Relaxed structures from a DFT study of P on C's site at the C core of the basal 90° Shockley partial in SiC (P63mc)

They can include metastable forms and reference structures, such as a clean host or a free molecule. Learned potentials proposed many of the starting structures, and made any amorphous part.

The defect in the dipole's cell (C447PSi448, net moment 1 μB), relaxed in r2SCAN:
896
Lattice="19.5527 -20.1928 -1.5565 17.7566 20.1928 1.5522 0 0 12.3107" pbc="T T T"
C 8.893 -5.508 -0.065
C 17.577 -17.966 -0.013
Si 19.367 -17.342 -0.008
C 19.457 -15.449 -0.01
Si 15.942 -14.797 -0.011
Si 21.245 -14.822 -0.011
C 15.973 -12.906 -0.011
C 21.288 -12.919 -0.012
Si 14.209 -12.278 -0.012
Si 19.516 -12.288 -0.012
Si 24.855 -12.306 -0.019
C 14.207 -10.404 -0.013
C 19.523 -10.395 -0.011
C 24.867 -10.394 -0.014
Si 12.433 -9.796 -0.015
Si 17.745 -9.767 -0.011
Si 23.085 -9.753 -0.012
Si 28.433 -9.755 -0.016
C 12.415 -7.922 -0.021
C 17.722 -7.874 -0.011
C 23.076 -7.843 -0.01
C 28.441 -7.828 -0.009
Si 8.885 -7.36 -0.036
Si 14.176 -7.288 -0.013
Si 19.492 -7.242 -0.01
Si 24.858 -7.196 -0.009
Si 30.233 -7.203 -0.017
C 14.136 -5.41 -0.011
C 19.438 -5.351 -0.008
C 24.829 -5.284 -0.003
C 30.259 -5.287 -0.021
Si 10.649 -4.892 -0.021
Si 5.398 -4.822 -0.026
Si 15.882 -4.752 -0.008
Si 21.204 -4.706 -0.009
Si 32.079 -4.689 -0.012
Si 26.618 -4.616 0.031
C 10.658 -3.055 -0.015
C 5.473 -2.936 -0.029
C 15.785 -2.861 -0.002
C 21.089 -2.811 -0.012
C 32.161 -2.784 -0.016
Si 14.006 -2.262 -0.002
Si 3.77 -2.239 0.003
Si 19.271 -2.198 -0.007
Si 24.643 -2.115 0.012
Si 30.373 -2.107 -0.029
C 13.823 -0.372 0.016
C 19.06 -0.313 -0.004
C 36.004 -0.306 -0.006
Si 12.055 0.221 0.039
C 26.564 -2.683 0.091
C 4.011 -0.344 0.053
Si 5.848 0.262 0.076
Si 27.17 0.537 0.371
Si 9.573 0.326 0.969
Si 8.022 -4.896 1.448
C 8.058 -3.034 1.358
Si 25.079 0.534 1.404
C 8.985 2.139 1.387
C 20.227 -17.981 1.534
Si 22.032 -17.361 1.539
C 22.121 -15.464 1.53
C 16.808 -15.433 1.527
Si 18.586 -14.81 1.528
Si 23.92 -14.846 1.522
C 13.328 -12.884 1.528
C 18.627 -12.912 1.527
C 23.958 -12.935 1.522
Si 16.86 -12.283 1.527
Si 22.181 -12.293 1.526
C 11.551 -10.413 1.526
C 16.862 -10.399 1.527
C 22.192 -10.392 1.527
C 27.541 -10.403 1.523
Si 9.774 -9.813 1.524
Si 15.088 -9.78 1.527
Si 20.41 -9.762 1.528
Si 25.76 -9.75 1.525
C 9.766 -7.946 1.512
C 15.065 -7.896 1.526
C 20.392 -7.861 1.529
C 25.762 -7.828 1.529
Si 11.535 -7.336 1.522
Si 16.827 -7.259 1.529
Si 22.168 -7.225 1.529
Si 27.548 -7.184 1.534
C 6.25 -5.46 1.515
C 11.516 -5.474 1.523
C 16.776 -5.373 1.531
C 22.12 -5.33 1.531
C 27.556 -5.266 1.547
Si 13.251 -4.793 1.527
Si 18.53 -4.727 1.531
Si 23.893 -4.674 1.533
Si 29.383 -4.654 1.533
C 2.882 -2.873 1.541
C 13.177 -2.9 1.536
C 18.417 -2.834 1.533
C 23.777 -2.78 1.535
C 29.453 -2.758 1.533
Si 6.332 -2.389 1.516
Si 11.41 -2.318 1.515
Si 16.617 -2.218 1.54
Si 21.941 -2.175 1.532
Si 33.114 -2.173 1.527
C 21.694 -0.293 1.53
C 33.357 -0.282 1.501
Si 19.896 0.328 1.539
Si 35.156 0.337 1.524
Si 29.925 0.395 1.524
C 14.38 2.178 1.548
C 19.725 2.22 1.541
Si 5.172 2.806 1.542
Si 10.766 2.792 1.516
Si 16.155 2.823 1.544
Si 21.469 2.864 1.539
Si 31.859 2.893 1.544
C 5.249 4.703 1.537
C 10.695 4.681 1.53
C 16.068 4.713 1.541
C 21.396 4.749 1.545
C 31.922 4.779 1.543
Si 7.054 5.315 1.51
Si 12.476 5.329 1.538
Si 17.839 5.355 1.542
Si 28.428 5.456 1.548
C 7.082 7.236 1.527
C 12.449 7.235 1.54
C 17.799 7.25 1.542
C 23.119 7.282 1.547
C 28.427 7.321 1.543
Si 10.657 7.861 1.537
Si 16.014 7.871 1.542
Si 21.342 7.885 1.544
Si 26.652 7.912 1.548
C 10.658 9.778 1.541
C 16.007 9.765 1.543
C 21.328 9.764 1.542
C 26.645 9.774 1.539
Si 14.229 10.404 1.543
Si 19.556 10.394 1.543
Si 24.868 10.379 1.54
C 24.867 12.249 1.535
C 14.25 12.31 1.546
C 19.57 12.284 1.544
Si 16.038 12.929 1.546
Si 21.343 12.894 1.542
C 16.093 14.823 1.549
C 21.383 14.776 1.542
Si 17.887 15.448 1.549
Si 27.661 -2.092 1.607
C 11.199 -0.422 1.558
C 1.33 -0.32 1.551
C 16.399 -0.332 1.558
Si 3.127 0.306 1.566
Si 14.583 0.285 1.583
C 3.346 2.194 1.552
C 30.083 2.288 1.558
C 24.91 2.386 1.551
Si 26.663 2.99 1.602
C 26.666 4.846 1.574
Si 23.147 5.402 1.551
C 17.999 17.343 1.555
Si 16.25 17.994 1.552
C 6.557 -0.52 1.695
C 28.155 -0.239 1.738
P 8.227 -0.464 2.415
Si 8.883 -7.349 3.046
C 8.88 -5.481 3.022
Si 8.84 -2.542 2.954
Si 24.684 -2.119 3.044
C 24.41 -0.236 3.001
C 30.818 -0.249 3.015
Si 22.555 0.36 3.048
Si 7.936 2.735 2.976
C 7.958 4.65 3.028
C 17.572 -17.965 3.066
Si 19.364 -17.34 3.069
C 19.454 -15.447 3.067
Si 15.952 -14.784 3.067
Si 21.242 -14.822 3.067
C 15.98 -12.898 3.067
C 21.286 -12.919 3.064
Si 14.212 -12.28 3.068
Si 19.515 -12.288 3.066
Si 24.857 -12.306 3.058
C 14.209 -10.406 3.067
C 19.522 -10.395 3.067
C 24.868 -10.394 3.064
Si 12.435 -9.8 3.064
Si 17.744 -9.768 3.067
Si 23.085 -9.754 3.066
Si 28.433 -9.755 3.064
C 12.42 -7.93 3.06
C 17.721 -7.875 3.068
C 23.077 -7.843 3.068
C 28.441 -7.827 3.074
Si 14.176 -7.288 3.063
Si 19.491 -7.242 3.068
Si 24.858 -7.197 3.068
Si 30.234 -7.203 3.075
C 14.136 -5.409 3.064
C 19.436 -5.352 3.07
C 24.832 -5.287 3.069
C 30.261 -5.287 3.084
Si 10.639 -4.865 3.05
Si 5.403 -4.828 3.069
Si 15.878 -4.748 3.07
Si 21.201 -4.708 3.07
Si 32.086 -4.696 3.074
Si 26.622 -4.619 3.075
C 10.611 -2.973 3.055
C 5.489 -2.945 3.08
C 15.774 -2.854 3.076
C 21.082 -2.815 3.07
C 32.18 -2.803 3.079
C 26.572 -2.687 3.078
Si 3.769 -2.25 3.085
Si 13.985 -2.249 3.083
Si 19.267 -2.199 3.073
Si 30.411 -2.111 3.07
C 3.935 -0.352 3.121
C 13.699 -0.366 3.136
C 19.049 -0.315 3.072
C 35.993 -0.304 3.076
Si 0.492 0.323 3.094
Si 17.252 0.311 3.085
Si 32.561 0.361 3.052
C 6.059 2.133 3.07
C 11.653 2.128 3.087
C 17.07 2.204 3.08
C 22.354 2.247 3.08
C 32.709 2.254 3.077
C 27.526 2.377 3.148
Si 13.453 2.787 3.09
Si 18.825 2.843 3.077
Si 24.071 2.929 3.101
Si 34.485 2.87 3.077
Si 29.277 2.998 3.093
C 13.378 4.685 3.08
C 18.741 4.73 3.08
C 24.031 4.8 3.101
C 29.301 4.85 3.083
Si 9.761 5.291 3.068
Si 15.159 5.338 3.081
Si 20.501 5.373 3.082
Si 25.784 5.443 3.107
Si 31.073 5.434 3.082
C 9.762 7.216 3.075
C 15.124 7.24 3.081
C 20.463 7.261 3.082
C 25.77 7.31 3.091
Si 7.98 7.871 3.07
Si 13.336 7.867 3.081
Si 18.683 7.877 3.081
Si 23.994 7.901 3.086
Si 29.313 7.915 3.082
C 13.332 9.771 3.083
C 18.671 9.764 3.082
C 23.983 9.768 3.08
Si 11.553 10.424 3.081
Si 16.897 10.399 3.082
Si 22.21 10.387 3.081
C 11.568 12.346 3.085
C 16.917 12.296 3.084
C 22.215 12.267 3.08
Si 18.697 12.916 3.084
Si 23.987 12.861 3.074
Si 13.365 12.953 3.084
C 18.75 14.806 3.087
C 13.41 14.852 3.085
Si 20.533 15.424 3.085
Si 15.219 15.467 3.087
C 15.324 17.364 3.089
Si 18.901 17.978 3.095
Si 11.822 0.229 3.176
Si 5.697 0.261 3.167
Si 27.876 0.564 3.443
C 8.05 -3.043 4.534
Si 8.316 0.332 4.5
Si 29.969 0.54 4.472
C 8.79 2.146 4.544
C 20.226 -17.978 4.608
Si 22.031 -17.354 4.612
C 22.12 -15.46 4.605
C 16.806 -15.435 4.606
Si 18.586 -14.81 4.607
Si 23.918 -14.845 4.599
C 13.325 -12.891 4.607
C 18.626 -12.912 4.606
C 23.958 -12.933 4.597
Si 16.86 -12.283 4.607
Si 22.181 -12.293 4.602
C 11.552 -10.413 4.604
C 16.862 -10.398 4.606
C 22.192 -10.392 4.604
C 27.539 -10.403 4.6
Si 9.775 -9.814 4.599
Si 15.087 -9.778 4.605
Si 20.411 -9.761 4.605
Si 25.76 -9.749 4.603
C 9.767 -7.949 4.585
C 15.064 -7.893 4.604
C 20.394 -7.859 4.606
C 25.76 -7.826 4.608
Si 11.533 -7.334 4.593
Si 16.826 -7.258 4.606
Si 22.171 -7.221 4.607
Si 27.543 -7.175 4.613
C 6.251 -5.473 4.601
C 11.514 -5.469 4.588
C 16.774 -5.372 4.608
C 22.126 -5.324 4.608
C 27.534 -5.241 4.625
Si 8.015 -4.902 4.576
Si 13.254 -4.802 4.604
Si 18.529 -4.727 4.609
Si 23.904 -4.667 4.606
Si 29.338 -4.603 4.609
C 2.883 -2.869 4.624
C 13.187 -2.919 4.613
C 18.414 -2.834 4.611
C 23.811 -2.765 4.598
C 29.336 -2.63 4.605
Si 11.423 -2.368 4.633
Si 6.371 -2.308 4.617
Si 16.616 -2.218 4.615
Si 21.952 -2.172 4.602
Si 33.124 -2.174 4.609
C 1.342 -0.319 4.645
C 16.407 -0.332 4.621
C 21.695 -0.293 4.579
C 33.357 -0.283 4.607
Si 14.598 0.288 4.637
Si 19.895 0.328 4.6
Si 35.154 0.338 4.618
Si 25.119 0.387 4.6
C 3.361 2.19 4.637
C 14.396 2.181 4.621
C 19.72 2.22 4.615
C 24.958 2.285 4.632
C 30.14 2.39 4.621
Si 10.69 2.711 4.609
Si 5.19 2.791 4.636
Si 16.162 2.826 4.619
Si 21.463 2.865 4.616
Si 31.892 2.935 4.618
C 10.659 4.635 4.613
C 5.257 4.693 4.617
C 16.073 4.715 4.619
C 21.393 4.75 4.621
C 26.663 4.833 4.649
C 31.942 4.808 4.619
Si 7.063 5.306 4.59
Si 12.456 5.305 4.617
Si 17.841 5.357 4.619
Si 23.141 5.415 4.627
Si 28.428 5.445 4.631
C 7.084 7.23 4.604
C 12.44 7.222 4.617
C 17.8 7.251 4.62
C 23.115 7.289 4.624
C 28.427 7.314 4.623
Si 10.655 7.862 4.615
Si 16.015 7.872 4.62
Si 21.339 7.888 4.622
Si 26.653 7.911 4.627
C 10.658 9.778 4.619
C 16.007 9.766 4.621
C 21.326 9.765 4.62
C 26.644 9.772 4.616
Si 14.229 10.407 4.621
Si 19.555 10.394 4.621
Si 24.869 10.38 4.617
C 14.25 12.313 4.623
C 19.569 12.284 4.622
C 24.867 12.252 4.612
Si 16.038 12.93 4.623
Si 21.343 12.893 4.621
C 16.093 14.824 4.626
C 21.385 14.776 4.623
Si 17.887 15.45 4.627
C 17.998 17.347 4.633
Si 16.247 17.995 4.63
Si 27.38 -2.063 4.673
C 6.575 -0.4 4.693
Si 3.151 0.303 4.675
Si 26.669 2.972 4.675
C 11.018 -0.536 4.834
C 26.893 -0.232 4.799
C 9.488 -0.557 5.556
Si 8.975 -2.392 5.992
C 17.575 -17.966 6.141
Si 19.365 -17.341 6.147
C 19.456 -15.448 6.145
Si 15.942 -14.797 6.145
Si 21.244 -14.821 6.144
C 15.973 -12.906 6.144
C 21.287 -12.918 6.142
Si 14.209 -12.278 6.144
Si 19.515 -12.288 6.144
Si 24.854 -12.302 6.137
C 14.207 -10.404 6.143
C 19.522 -10.395 6.144
C 24.866 -10.392 6.141
Si 12.432 -9.796 6.143
Si 17.745 -9.767 6.144
Si 23.084 -9.752 6.143
Si 28.433 -9.755 6.14
C 12.415 -7.922 6.139
C 17.722 -7.873 6.144
C 23.076 -7.842 6.146
C 28.441 -7.827 6.146
Si 8.885 -7.365 6.126
Si 14.175 -7.287 6.144
Si 19.492 -7.241 6.145
Si 24.858 -7.195 6.147
Si 30.233 -7.203 6.139
C 8.893 -5.517 6.103
C 14.133 -5.408 6.147
C 19.438 -5.351 6.146
C 30.259 -5.287 6.134
Si 10.647 -4.894 6.139
Si 5.402 -4.818 6.138
Si 15.879 -4.75 6.148
Si 21.204 -4.706 6.146
Si 32.079 -4.688 6.144
C 10.654 -3.059 6.149
C 5.484 -2.929 6.14
C 21.088 -2.81 6.143
C 32.16 -2.784 6.139
Si 19.27 -2.198 6.148
Si 30.373 -2.107 6.126
C 19.059 -0.313 6.15
C 24.234 -0.261 6.103
C 30.639 -0.216 6.079
Si 22.491 0.35 6.128
Si 32.494 0.371 6.124
C 11.687 2.126 6.143
Si 7.939 2.765 6.125
C 7.955 4.671 6.137
Si 9.761 5.299 6.148
Si 7.98 7.872 6.148
C 24.829 -5.284 6.152
Si 26.619 -4.616 6.186
C 15.778 -2.858 6.154
C 26.564 -2.683 6.247
Si 13.996 -2.254 6.158
Si 3.78 -2.239 6.168
Si 24.643 -2.115 6.167
C 13.786 -0.366 6.179
C 4.038 -0.346 6.229
C 36.003 -0.306 6.151
Si 11.993 0.232 6.222
Si 0.486 0.325 6.171
Si 17.246 0.311 6.162
C 6.093 2.147 6.189
C 17.068 2.204 6.16
C 22.345 2.246 6.151
C 32.697 2.256 6.155
C 27.515 2.354 6.227
Si 13.467 2.799 6.152
Si 18.826 2.841 6.157
Si 24.066 2.933 6.154
Si 29.269 2.946 6.176
Si 34.48 2.867 6.158
C 13.383 4.692 6.155
C 18.741 4.729 6.159
C 24.028 4.802 6.159
C 29.294 4.819 6.169
Si 15.162 5.341 6.156
Si 20.501 5.372 6.16
Si 25.783 5.44 6.181
Si 31.066 5.422 6.16
C 9.763 7.221 6.153
C 15.126 7.242 6.158
C 20.464 7.261 6.161
C 25.77 7.308 6.167
Si 13.337 7.864 6.156
Si 18.683 7.877 6.16
Si 23.994 7.9 6.163
Si 29.313 7.916 6.16
C 13.334 9.768 6.158
C 18.671 9.764 6.16
C 23.983 9.768 6.158
Si 11.555 10.419 6.159
Si 16.897 10.399 6.16
Si 22.209 10.385 6.159
C 11.573 12.335 6.163
C 16.917 12.297 6.162
C 22.214 12.265 6.158
Si 18.697 12.917 6.162
Si 23.987 12.854 6.155
Si 13.368 12.95 6.164
C 13.416 14.848 6.167
C 18.75 14.806 6.165
Si 20.532 15.427 6.165
Si 15.222 15.465 6.166
C 15.331 17.362 6.17
Si 18.903 17.979 6.177
Si 5.905 0.252 6.292
Si 27.17 0.537 6.526
Si 9.419 0.217 7.387
C 8.068 -3.031 7.527
Si 8.028 -4.883 7.619
Si 25.079 0.534 7.559
C 8.966 2.106 7.579
C 20.225 -17.98 7.688
Si 22.03 -17.358 7.692
C 22.119 -15.462 7.684
C 16.808 -15.433 7.683
Si 18.586 -14.809 7.683
Si 23.917 -14.843 7.677
C 13.328 -12.884 7.683
C 18.627 -12.912 7.682
C 23.956 -12.932 7.677
Si 16.86 -12.283 7.682
Si 22.181 -12.292 7.681
C 11.551 -10.414 7.682
C 16.862 -10.399 7.682
C 22.192 -10.391 7.682
C 27.541 -10.401 7.678
Si 9.775 -9.813 7.681
Si 15.088 -9.78 7.682
Si 20.41 -9.761 7.683
Si 25.76 -9.749 7.681
C 9.768 -7.948 7.67
C 15.066 -7.896 7.681
C 20.392 -7.861 7.684
C 25.762 -7.828 7.685
Si 11.533 -7.33 7.682
Si 16.828 -7.259 7.683
Si 22.168 -7.224 7.685
Si 27.548 -7.184 7.69
C 6.255 -5.459 7.673
C 11.512 -5.467 7.686
C 16.776 -5.373 7.685
C 22.12 -5.329 7.686
C 27.556 -5.265 7.702
Si 13.247 -4.79 7.685
Si 18.531 -4.727 7.686
Si 23.893 -4.674 7.688
Si 29.383 -4.654 7.688
C 2.882 -2.874 7.697
C 13.173 -2.899 7.696
C 18.417 -2.834 7.687
C 23.777 -2.78 7.69
C 29.453 -2.758 7.688
Si 6.366 -2.359 7.684
Si 11.404 -2.312 7.684
Si 16.618 -2.217 7.694
Si 21.941 -2.175 7.687
Si 33.113 -2.173 7.682
C 11.168 -0.421 7.75
C 1.335 -0.319 7.707
C 16.399 -0.331 7.708
C 21.694 -0.292 7.684
C 33.355 -0.282 7.656
Si 3.137 0.307 7.727
Si 14.582 0.287 7.731
Si 19.897 0.328 7.693
Si 35.154 0.337 7.679
Si 29.925 0.395 7.68
C 3.346 2.196 7.708
C 14.383 2.18 7.703
C 19.725 2.22 7.695
C 30.083 2.288 7.714
C 24.91 2.386 7.706
Si 5.171 2.807 7.702
Si 10.752 2.768 7.674
Si 16.156 2.824 7.698
Si 21.469 2.864 7.694
Si 31.859 2.893 7.699
C 5.248 4.706 7.694
C 10.689 4.668 7.687
C 16.069 4.714 7.697
C 21.396 4.749 7.7
C 26.666 4.846 7.729
C 31.922 4.779 7.699
Si 7.051 5.325 7.672
Si 12.471 5.323 7.694
Si 17.839 5.355 7.697
Si 23.147 5.402 7.706
Si 28.428 5.456 7.703
C 7.08 7.242 7.684
C 12.446 7.232 7.695
C 17.799 7.25 7.698
C 23.119 7.281 7.703
C 28.427 7.321 7.698
Si 10.657 7.862 7.694
Si 16.014 7.871 7.698
Si 21.342 7.885 7.7
Si 26.652 7.912 7.704
C 10.658 9.778 7.697
C 16.007 9.765 7.699
C 21.328 9.763 7.698
C 26.645 9.774 7.695
Si 14.229 10.404 7.699
Si 19.557 10.394 7.699
Si 24.868 10.378 7.697
C 24.866 12.246 7.692
C 14.25 12.31 7.702
C 19.57 12.285 7.7
Si 16.038 12.929 7.702
Si 21.344 12.895 7.698
C 16.093 14.822 7.705
C 21.386 14.777 7.7
Si 17.887 15.448 7.705
C 17.999 17.343 7.712
Si 16.25 17.994 7.708
Si 27.661 -2.092 7.763
Si 26.663 2.99 7.757
C 6.736 -0.522 7.912
C 28.155 -0.239 7.893
C 8.264 -0.524 8.621
Si 8.808 -2.355 9.065
Si 7.932 2.738 9.126
C 17.572 -17.965 9.221
Si 19.364 -17.34 9.224
C 19.453 -15.447 9.223
Si 15.952 -14.784 9.223
Si 21.241 -14.822 9.222
C 15.98 -12.898 9.222
C 21.286 -12.919 9.22
Si 14.212 -12.28 9.223
Si 19.515 -12.288 9.222
Si 24.856 -12.305 9.214
C 14.209 -10.406 9.222
C 19.522 -10.395 9.222
C 24.867 -10.393 9.219
Si 12.435 -9.799 9.22
Si 17.744 -9.769 9.222
Si 23.085 -9.753 9.221
Si 28.433 -9.755 9.22
C 12.421 -7.929 9.215
C 17.722 -7.875 9.222
C 23.076 -7.842 9.223
C 28.441 -7.827 9.229
Si 8.884 -7.345 9.203
Si 14.178 -7.288 9.218
Si 19.491 -7.242 9.223
Si 24.858 -7.197 9.224
Si 30.234 -7.203 9.231
C 8.879 -5.482 9.179
C 14.138 -5.41 9.218
C 19.437 -5.353 9.225
C 24.832 -5.287 9.224
C 30.261 -5.287 9.239
Si 5.404 -4.821 9.221
Si 10.62 -4.835 9.204
Si 15.88 -4.749 9.224
Si 21.202 -4.708 9.225
Si 32.086 -4.696 9.23
Si 26.622 -4.619 9.231
C 5.491 -2.942 9.229
C 10.576 -2.939 9.21
C 15.779 -2.856 9.23
C 21.083 -2.816 9.225
C 32.18 -2.802 9.234
C 26.572 -2.687 9.234
Si 3.776 -2.248 9.236
Si 13.993 -2.249 9.236
Si 19.269 -2.2 9.227
Si 24.684 -2.119 9.199
Si 30.411 -2.111 9.225
C 19.051 -0.316 9.225
C 35.991 -0.303 9.229
C 24.41 -0.237 9.156
C 30.817 -0.249 9.17
Si 0.489 0.323 9.246
Si 17.256 0.311 9.236
Si 22.555 0.359 9.204
Si 32.56 0.361 9.208
C 6.061 2.135 9.223
C 11.666 2.122 9.239
C 17.071 2.205 9.235
C 22.354 2.246 9.236
C 32.709 2.254 9.232
Si 13.456 2.788 9.242
Si 18.827 2.844 9.232
Si 34.485 2.87 9.232
Si 29.277 2.997 9.248
C 7.953 4.655 9.184
C 13.379 4.685 9.235
C 18.742 4.73 9.235
C 29.301 4.85 9.238
Si 9.757 5.288 9.221
Si 15.159 5.338 9.236
Si 20.501 5.373 9.237
Si 31.073 5.434 9.237
C 9.761 7.215 9.23
C 15.124 7.24 9.237
C 20.464 7.261 9.238
C 25.77 7.309 9.247
Si 7.98 7.873 9.226
Si 13.335 7.864 9.237
Si 18.684 7.877 9.237
Si 23.994 7.901 9.241
Si 29.313 7.914 9.238
C 13.332 9.77 9.238
C 18.672 9.764 9.237
C 23.983 9.768 9.236
Si 11.553 10.424 9.237
Si 16.898 10.399 9.238
Si 22.211 10.387 9.237
C 11.568 12.346 9.24
C 16.917 12.296 9.24
C 22.216 12.268 9.236
Si 18.697 12.916 9.24
Si 23.989 12.863 9.23
Si 13.365 12.953 9.239
C 18.75 14.805 9.242
C 13.409 14.852 9.241
Si 20.533 15.425 9.241
Si 15.218 15.467 9.243
C 15.323 17.364 9.244
C 3.963 -0.351 9.266
C 13.721 -0.366 9.287
Si 5.752 0.246 9.3
Si 11.855 0.223 9.328
C 27.526 2.377 9.304
Si 24.071 2.929 9.256
C 24.031 4.8 9.256
Si 25.784 5.443 9.263
Si 18.903 17.979 9.25
Si 27.875 0.564 9.599
Si 8.328 0.231 10.42
Si 29.969 0.54 10.628
C 9.768 -7.948 10.74
Si 11.532 -7.327 10.744
C 11.511 -5.46 10.737
Si 8.021 -4.869 10.713
C 8.056 -3.002 10.657
C 21.695 -0.293 10.734
C 8.785 2.094 10.655
Si 10.682 2.696 10.745
Si 7.06 5.309 10.741
C 20.226 -17.979 10.763
Si 22.031 -17.355 10.764
C 22.119 -15.461 10.76
C 16.806 -15.435 10.762
Si 18.586 -14.81 10.763
Si 23.917 -14.846 10.753
C 13.325 -12.891 10.762
C 18.627 -12.913 10.761
C 23.958 -12.934 10.753
Si 16.861 -12.283 10.762
Si 22.181 -12.293 10.758
C 11.552 -10.413 10.758
C 16.862 -10.399 10.762
C 22.192 -10.392 10.76
C 27.539 -10.404 10.755
Si 9.776 -9.813 10.754
Si 15.088 -9.778 10.76
Si 20.411 -9.761 10.761
Si 25.76 -9.749 10.758
C 15.065 -7.893 10.759
C 20.394 -7.859 10.762
C 25.76 -7.826 10.763
Si 16.828 -7.259 10.761
Si 22.171 -7.222 10.762
Si 27.543 -7.175 10.768
C 6.257 -5.464 10.752
C 16.776 -5.373 10.763
C 22.126 -5.324 10.763
C 27.534 -5.241 10.781
Si 13.257 -4.804 10.756
Si 18.531 -4.728 10.764
Si 23.904 -4.667 10.762
Si 29.338 -4.603 10.764
C 2.88 -2.869 10.773
C 13.196 -2.925 10.764
C 18.418 -2.835 10.766
C 23.811 -2.765 10.754
C 29.336 -2.63 10.761
Si 11.436 -2.373 10.77
Si 6.37 -2.299 10.762
Si 16.622 -2.219 10.769
Si 21.952 -2.173 10.757
Si 33.124 -2.174 10.764
Si 27.38 -2.064 10.829
C 6.591 -0.404 10.844
C 1.341 -0.319 10.791
C 16.42 -0.333 10.774
C 33.356 -0.283 10.762
Si 3.149 0.304 10.81
Si 14.62 0.288 10.783
Si 19.895 0.327 10.755
Si 35.153 0.338 10.773
Si 25.119 0.387 10.755
C 3.357 2.192 10.787
C 14.4 2.18 10.775
C 19.72 2.22 10.771
C 24.957 2.285 10.788
C 30.14 2.39 10.777
Si 5.186 2.792 10.78
Si 16.165 2.826 10.774
Si 21.463 2.864 10.772
Si 31.892 2.935 10.773
Si 26.669 2.972 10.831
C 10.656 4.625 10.765
C 5.254 4.695 10.77
C 16.073 4.715 10.774
C 21.394 4.75 10.776
C 26.663 4.833 10.805
C 31.942 4.808 10.774
Si 12.453 5.3 10.771
Si 17.842 5.357 10.774
Si 23.141 5.415 10.782
Si 28.427 5.445 10.787
C 7.082 7.232 10.76
C 12.438 7.219 10.773
C 17.8 7.251 10.775
C 23.115 7.289 10.78
C 28.427 7.314 10.779
Si 10.655 7.861 10.769
Si 16.015 7.871 10.775
Si 21.34 7.888 10.777
Si 26.653 7.91 10.782
C 10.658 9.778 10.774
C 16.007 9.766 10.776
C 21.327 9.766 10.776
C 26.644 9.771 10.772
Si 14.229 10.407 10.776
Si 19.556 10.395 10.776
Si 24.869 10.381 10.773
C 14.25 12.313 10.778
C 19.57 12.285 10.778
C 24.868 12.252 10.768
Si 16.038 12.93 10.779
Si 21.344 12.895 10.776
C 16.092 14.824 10.781
C 21.386 14.776 10.777
Si 17.886 15.449 10.781
C 17.996 17.347 10.786
Si 16.246 17.995 10.784
C 11.078 -0.539 10.954
C 26.893 -0.232 10.954
C 9.548 -0.54 11.57
Si 8.988 -2.376 12.116
C 30.64 -0.216 12.235
Si 7.934 2.746 12.236
C 24.233 -0.261 12.259
Si 0.487 0.324 12.322
Si 17.249 0.31 12.319
Si 22.49 0.35 12.284
Si 32.494 0.371 12.28
C 6.084 2.146 12.335
C 11.685 2.116 12.293
C 17.068 2.203 12.316
C 22.345 2.246 12.306
C 32.697 2.256 12.311
Si 13.471 2.798 12.305
Si 18.826 2.84 12.313
Si 24.065 2.933 12.31
Si 29.269 2.946 12.331
Si 34.48 2.866 12.314
C 7.953 4.66 12.278
C 13.383 4.69 12.31
C 18.741 4.728 12.314
C 24.028 4.802 12.314
C 29.294 4.819 12.324
Si 9.758 5.294 12.297
Si 15.162 5.34 12.311
Si 20.501 5.372 12.315
Si 25.783 5.44 12.336
Si 31.066 5.422 12.315
C 9.762 7.218 12.307
C 15.125 7.241 12.312
C 20.463 7.261 12.316
C 25.77 7.308 12.323
Si 7.979 7.87 12.302
Si 13.337 7.864 12.31
Si 18.683 7.877 12.315
Si 23.994 7.9 12.318
Si 29.313 7.916 12.315
C 13.334 9.768 12.313
C 18.671 9.764 12.315
C 23.984 9.768 12.313
Si 11.555 10.418 12.314
Si 16.897 10.399 12.315
Si 22.211 10.387 12.314
C 11.573 12.335 12.318
C 16.917 12.297 12.317
C 22.217 12.268 12.313
Si 13.368 12.95 12.319
Si 18.697 12.917 12.317
Si 23.991 12.861 12.308
C 13.415 14.848 12.323
C 18.749 14.806 12.319
Si 20.531 15.427 12.317
Si 15.221 15.465 12.321
C 15.331 17.362 12.324
Si 18.901 17.98 12.327
C 27.515 2.354 12.382
